bare Co(0001), reaction Hf(NO3)4 → HfN4O12* (with its ring open), 0.84 nm² cell by r2SCAN+rVV10 -> N–O separation at the saddle point for the bond that breaks 1.64 Å, lower bound on the imaginary frequency of the transition state 244 cm^-1, zero-point energy difference between the transition state and the separated reactants -0.10 eV